First-principles data

| Formula | Space group | Method | Remark | ΔH_mix relative to Zn3MoN4 (Pmn21) and Zn3WN4 (Pmn21) [meV per atom] |
|---|---|---|---|---|
| zinc molybdenum tungsten nitride Zn6MoWN8 | Pm | PBEsol+U | doubtful: it includes the strain energy of another functional's geometry | 0.112 |